HSE03 predicts that Sr2NiCu3Si2 [P3m1] has a calculated energy band gap of 0.00 eV.
DFT-LDA predicts that BaO3Sb [C2/m] (remark: doubtful) has a hole eff. mass (directional harmonic avg.) of 0.641 m₀.
PET-OMat-S (machine-learned potential) gives the (101) surface of Ti5Sb3 [I4/mcm] (12.0 Å film) a surface energy per unit area of 0.87 J m-2.
GGA-PBEsol gives AlAuS2 [C2/c] a formation enthalpy of -0.73 eV atom⁻¹.
GGA-PBEsol predicts that a neutral H_i center in GeHfO4 [I41/amd] (36-atom cell, chemical potentials of the pure elements) has a defect formation enthalpy ΔHf of 1.87 eV.
r²SCAN gives Bi substituting for Sb in GaAl2P2Sb [Imm2] (1 in 5) a cell parameter a of 4.036 Å, a unit-cell parameter b of 4.037 Å, a c of 17.11 Å, an average distance from the dopant site to its 4 nearest neighbors of 2.650 Å and an atomic volume change ΔΩ/Ω0 of 0.594 %.
r2SCAN+D3(BJ) predicts that the (010) surface of MgZn6Ga2 [Immm] (11.1 Å film) has a work function of 4.32 eV.
PET-OMat-S (machine-learned potential) gives NbSbTi [P4/nmm] (remark: without LO-TO splitting) a top zone-centre optical mode of 256 cm⁻¹.
r²SCAN gives a Ru_Cd center in stannite CdCu2GeSe4 [I-42m] (1 out of 4) a substitutional energy of 2.43 eV.
GGA-PBEsol gives the (11-20) surface of YCu2As2 [P-3m1] (6.0 Å film) a work function of 4.37 eV.
HSE gives the (110) surface of CaY4Rh5 [P4/mmm] (9.6 Å film) a density of states within about 0.2 eV of the Fermi energy of 0.422 states/eV per atom.
HSE gives the (10-10) surface of BaPdGe2 [R-3m] (12.4 Å film) a density of states within about 0.2 eV of the Fermi energy of 0.208 states/eV per atom.
vdW-DF2 gives a Na_Ti center in gamma-CuTi-type AgTi (1 out of 16) a density of states within about 0.4 eV of the Fermi energy of 0.669 states/eV per atom.
GGA-PBEsol predicts that a (100) film of Ta3WMo2 (about 9 Å thick (on the ordered crystal's own axes)) has a calculated energy band gap of 0.00 eV.
HSEsol gives a nanosheet of GaInSSe2 [R3m] (2-layer-thick film) (remark: doubtful: the run may have ended in a false, metastable or unconverged electronic or spin state) a conduction band minimum below the vacuum level of 3.79 eV.
rVV10 predicts that a neutral V_Te center (site 3 of 3) in Ga3In5Se5Te3 [P1] (32-atom cell, chemical potentials of the pure elements) has a defect formation enthalpy ΔHf of 1.68 eV.